DFT results

* amorphous InGaZnO4, O atom (neighbours Ga at 1.87 Å (which has 4 O), Ga at 1.90 Å (4 O), In at 2.13 Å (5 O); 2.42 Å from the defect) at an O vacancy (charge +2; the missing O was bonded to 3 In and 1 Ga; nearest metals In at 2.2 Å, Ga at 2.4 Å, In at 2.4 Å, In at 2.6 Å and Ga at 3.4 Å): HSE06 on r2SCAN geometries (remark: such values missed their lab check; a learned potential made the glass) quadrupole coupling C_Q of ¹⁷O 7.15 MHz, field-gradient asymmetry η 0.21